When Al1 Ga3 N4 (P-43m) is calculated with PBE (remark: doubtful: it includes the strain energy of another functional's geometry), the mixing enthalpy with respect to F-43m GaN and F-43m AlN is 1.774 meV per atom.

When Al2 C4 Mo3 Nb3 (P-3m1) is calculated with PBE, the DOS within ~0.4 eV of EF is 0.492 states/eV per atom.

We ran PBE on a (10-10)-oriented surface of 2H-zinc monosulfide (6.7 Å thin film) and found that its ionisation energy is 6.02 eV. Experimentally, ZnS (phase not stated) has an ionisation energy of 7.5 eV.

We ran LDA (VWN) on a substitutional Pb impurity at the In site (Pb_In) (next to 6 In and 6 Sc) in C1 In1 Sc1 Ta1 (P-6m2) (doped with 25% lead) and found that its DOS within ~0.4 eV of EF is 0.349 states/eV per atom.

When TaMo3CN3 (P3m1) is calculated with PBE, the unit cell dimension a is 2.893 Å, the unit-cell parameter c is 11.49 Å, the calculated density is 10.42 g/cm^3, the mean nearest-neighbour (NN) spacing is 2.179 Å and the Mo–neighbour distance averaged over the 6 closest atoms is 2.182 Å.

We ran PBE+D3(BJ) on a 2D form of S3 Sb4 Te3 (Cm) (layer count 2) and found that its calculated lowest direct band-gap energy E_dir is 0.356 eV.

We ran PBE on a neutral Hf interstitial (Hf_i) in Hf1 N2 Ta2 Zr1 (P4mm) (24 atoms/cell) and found that its DOS within ~0.4 eV of EF is 0.602 states/eV per atom.

We ran LDA on a neutral P-on-As antisite (site 2 of 4) in Ga5PAs4 (Cm) (30-atom cell) and found that its calculated widest gap in the density of states around EF is 0.582 eV and its calculated energy of the lowest unoccupied state relative to the highest occupied state is 0.582 eV. Measurements on GaP0.2As0.8 (alloy, F-43m) find a band gap of 1.67 eV (polycrystal, 1e+17 carriers per cm³, 300 K, direct, electroreflectance).